{"formula": "HfO2(-111) (monoclinic, fluorinated, 18.3 F/nm²)", "case": "one impact of a neutral 25 eV Br atom, perpendicular incidence, path 1.14 Å from F lying 1.0 Å above the top and 1.30 Å from Hf lying 0.5 Å below the top, slab temperature 0 K", "xc": "r²SCAN molecular dynamics", "remark": "one trajectory, not a mean", "Br projectile depth at deepest penetration (from the topmost host atom, positive downward) [Å]": -0.36, "shortest distance reached between the projectile and any fluorine atom [Å]": 1.75, "shortest distance reached between the projectile and any hafnium atom [Å]": 1.96, "shortest distance reached between the projectile and any oxygen atom [Å]": 2.18, "maximum recoil energy Er,max of O slab atoms [eV]": 0.59, "maximum recoil energy Er,max of Hf slab atoms [eV]": 3.86}